DFT results

TaW5Mo in Fmm2 | DFT (PBEsol) | bulk modulus K: 300 GPa
Cu2Ba3O5 in Immm | MACE-MPA-0 (machine-learned potential) | bulk modulus K: 87 GPa
ZnYIn in P-62m | PET-OMAD-S (machine-learned potential) | bulk modulus K: 68 GPa
Al3MnY3Si2 in P-62m | DFT (PBEsol) (remark: not the ground state) | bulk modulus K: 98 GPa
Ba3SiCl2 in Immm | DFT (PBEsol) | bulk modulus K: 24 GPa
Ca2SrBa4 in R-3m | PET-MAD-S 1.6 (machine-learned potential) | bulk modulus K: 11 GPa
Al2Ag2Ba in P4/nmm | PET-OMat-S (machine-learned potential) | bulk modulus K: 49 GPa
CuPd3Pt2 in P4/mmm | DFT (PBEsol) | bulk modulus K: 225 GPa
ZrSe2Br2 in P-1 | rVV10 | bulk modulus K: 25 GPa
FeY8Sb3Te2Se2 in C2/m | SevenNet-l3i5 (machine-learned potential) | bulk modulus K: 54 GPa
Sr4MnRe3Si4 in I-42m | DFT (PBEsol) (remark: not the ground state) | bulk modulus K: 33 GPa
Al3PAs2 in Imm2 | MACE-MPA-0+D3(BJ) (machine-learned potential) | bulk modulus K: 94 GPa
CuPt2Ni3Co4 in Cm | PET-OMat-S (machine-learned potential) | bulk modulus K: 195 GPa
Cu2Co in P2/m | DFT (PBEsol) | bulk modulus K: 186 GPa
Ni3CoMo2Si6 in Pm | MACE-MPA-0 (machine-learned potential) | bulk modulus K: 176 GPa
CaMgGa3 in I-4m2 | MACE-MPA-0 (machine-learned potential) | bulk modulus K: 42 GPa